When CsMg3ZnPAs2 (No. 25) (under biaxial strain of -1% in the (010) plane) is calculated with r2SCAN, the distance from zinc to the furthest atom in its first coordination sphere is 3.174 Å and the (010) out-of-plane strain is 0.364 %. When ordered Mg0.5Zn0.5O (No. 12) (under biaxial strain of -1.5% in the (001) plane) is calculated with r2SCAN, the distance from zinc to the furthest atom in its first coordination sphere is 2.150 Å and the (001) out-of-plane strain is 1.004 %. When Eu2MgZnAl6 (C222) is calculated with PBEsol, the distance from zinc to the furthest atom in its first coordination sphere is 2.583 Å. When Zn2LaAuTe4 (No. 10) (at 4 GPa) is calculated with r2SCAN (remark: doubtful: the cells may differ in a second way, such as a distortion that only some of them made, so their differences needn't come from the stated change), the distance from zinc to the furthest atom in its first coordination sphere is 2.909 Å and the volumetric strain is -6.880 %. When NiPdZn10 (No. 44) (uniaxial strain ε = +0.75% along [010]) is calculated with r2SCAN, the distance from zinc to the furthest atom in its first coordination sphere is 2.794 Å and the average Poisson strain is -0.267 %. We ran HSE06 on Sr4ZnCdO6 (No. 12) (at 6 GPa) and found that its distance from zinc to the furthest atom in its first coordination sphere is 2.107 Å and its volumetric strain is -5.772 %. When Ta2OsIr2NiZn2 (C222) (at 5 GPa) is calculated with r2SCAN, the distance from zinc to the furthest atom in its first coordination sphere is 2.956 Å and the volumetric strain is -1.884 %. We ran HSE06 on Zn3SeTe2 (No. 21) and found that its distance from zinc to the furthest atom in its first coordination sphere is 2.687 Å. When Cu2ZnSiSe4 (Pmn21) (at 1 GPa) is calculated with r2SCAN, the distance from zinc to the furthest atom in its first coordination sphere is 2.483 Å and the volumetric strain is -1.375 %. When BaCuZn2 (No. 63) (uniaxial strain ε = +0.75% along [100]) is calculated with r2SCAN, the distance from zinc to the furthest atom in its first coordination sphere is 2.751 Å and the average Poisson strain is -0.285 %.